First-principles data

* H3O⁺-assisted cleavage of the Ta–N bond in TaO(OH)2-NHTaO(OH)2 (a model cluster for the oxidized tantalum nitride surface) by HF in water, 3 further explicit waters, etchant at 1 mol/L, its parts already together, a path on which the metal first binds the new group: ωB97M-V/SMD//B3LYP-D4 (remark: this method missed its lab check; includes the metal's uptake of water; the metal may hold too few waters; forms with a further bridge, which can be much lower, were left out) electronic energy of the reactant complex relative to the separated reactants -221.2 kJ/mol
* the reaction CH3CH2OH* → CH3CHOH* + H* on Rh(111) precovered with 1.9 acac per nm², 1.57 nm² cell, acac: acetylacetonate: RPBE//rev-vdW-DF2 (remark: any barrier to entering the layer is left out) energy of the transition state relative to the gas-phase reactant 1.18 eV
* Ge interstitial in a-SiBCN with 8% H, charge +2, Fermi level at mid-gap, mean over cells' lowest sites: HSE06 on r2SCAN geometries (remark: not checked against measurements; the glass is a bond-switching model; the guest binds to a flaw of the glass in some cells; the glass settled further in some cells) solution energy (against a free Ge atom) -3.01 eV
* c-indium(III) oxide, C_O defect, charge +3, spin 1/2, about C1 symmetry, nucleus: In with 5 O at 2.09 to 2.18 Å, 4.19 Å from the atom with the most spin: DD-PBE0 on HSE06 geometries (remark: this charge is never the stable one) quadrupole coupling eQVzz/h of ¹¹⁵In 321 MHz, net spin on the atom (in its Voronoi cell) 0.017 electrons
* wurtzite AlN [P63mc], Sc on Al's site next to a vacancy of N, charge -2, spin 1/2, about C1 symmetry, nucleus: Sc with 3 N at 2.13 to 2.18 Å, part of the defect and with the most spin: DD-PBE0 on HSE06 geometries (remark: not checked against measurements; the sign means little, as η is near 1) quadrupole coupling eQVzz/h of ⁴⁵Sc -10.0 MHz
* rutile germania [P42/mnm], H_i–As_Ge pair, charge +1, spin 1/2, about C1 symmetry, nucleus: O with 2 Ge at 1.87 to 1.92 Å and 1 As at 1.95 Å, 1.95 Å from the atom with the most spin: DD-PBE0 on HSE06 geometries (remark: this charge is never the stable one) isotropic ¹⁷O hyperfine coupling a -113 MHz, axial ¹⁷O hyperfine coupling b (A∥ = a + 2b) -20.3 MHz, quadrupole coupling eQVzz/h of ¹⁷O 8.67 MHz, net spin on the atom (in its Voronoi cell) 0.122 electrons
* zinc-blende ZnSe [F-43m], Ar_i defect, with the pure elements as reservoirs: r2SCAN with HSE06 band edges (remark: a lower state may be missing; not checked against measurements) formation energy with Fermi level in mid gap 3.92 eV, most stable charge with Fermi level in mid gap 0.00 e
* sapphire (aluminum oxide), F_O–Cl_O pair, in its lowest form at each charge: r2SCAN meta-GGA (remark: not checked against measurements) relaxation volume (charge -2, Fermi level at the valence band top) 28.1 Å³, relaxation volume (charge -2, Fermi level at the conduction band bottom) 12.2 Å³, slope of the formation energy with tensile biaxial strain in the (001) plane (charge -2, Fermi level at the valence band top) -1002 meV/%, slope of the formation energy with tensile strain under uniaxial stress along [100] (charge -2, Fermi level at the valence band top, minimum over orientations) -469 meV/%, slope of the formation energy with tensile strain under uniaxial stress along [100] (charge -2, Fermi level at the valence band top, maximum over orientations) -218 meV/%